First-principles data

We ran r2SCAN+rVV10 on the reaction Ga(C2H5)3(g) → Ga(C2H5)2* + C2H5* (dissociative adsorption) at the two atoms of one dimer (bare As and bare As) on InAs(001)-β2(2×4), clean (dimer of the uppermost layer, lateral cell area of 2.96 nm²) (remark: not checked against measurements) and found that its E_ads of the unreacted molecule (negative = bound) is -1.02 eV and its reaction energy with the separated reactants as the zero of energy, to the product is -1.76 eV.

When cyclo[C(CH₃)(SiCl₃)CHCHCHCH]* → (MeCp)* + SiCl₃* on the Sc/Si-terminated ScSi(010) surface (c < a < b setting) is calculated with RPBE//rev-vdW-DF2 (remark: not checked against measurements), the reaction energy for separately adsorbed reactants and products is -3.06 eV.

When the aqueous cleavage of the Ge-Si bond of Ge(SiH3)(OH)F-SiH3 (a cluster model of SiGe) by HF (3 further explicit waters, etchant at 1 mol/L, associative path) is calculated with ωB97M-V/C-PCM//B3LYP-D4 (remark: this method missed its lab check; ωB97M-V's barriers for Ge and SiGe are far above those from measured etch rates), the largest free energy barrier at 25 °C measured from the reactants or any preceding minimum is 173.9 kJ/mol and the log10 of the reaction rate per bond in 1/s from the Eyring equation at 25 °C with 1 M etchant is -17.7.

When the etch step *RhBr2 + *Br → RhBr3(g) (the Rh is an adatom, and takes Br from the terrace) on (111) surface of rhodium carrying 4.0 Br per nm² on the terrace (0.99 nm² supercell) is calculated with rev-vdW-DF2//r2SCAN+rVV10 (remark: not checked against measurements; a higher saddle may lie on the way; its electronic state is in doubt; r2SCAN+rVV10's magnetism here may be an artefact; the saddle may be that of another motion), the activation energy is 0.21 eV and the reverse barrier height referenced to the adsorbed products is 0.26 eV.